DFT results

Compound, Theory, Remark, E_form using CH4 gas and H2 gas as references [eV]
cyclo[C(CH(CH3)2)CH2CH2CH(CH3)CH2CH2]* on Ru(10-15), RPBE//rev-vdW-DF2, the same calculation in rev-vdW-DF2 missed its lab check, 9.21